{"formula": "TaCo2Ru", "sg": "P4/mmm", "xc": "r²SCAN", "electronic density of states near the Fermi level (within about 0.4 eV) [states/eV per atom]": 0.918, "frequency of the highest optical mode at Γ in the computed cell [cm^-1]": 274.6, "energy of mixing ΔE_mix (reference states: TaCo3 and TaRu3, both in space group Pm-3m) [meV atom⁻¹]": 11.27}
{"formula": "LiMgBO3", "sg": "P-1, No. 2", "xc": "DD-r²SCANH", "calculated band gap E_g [eV]": 9.0}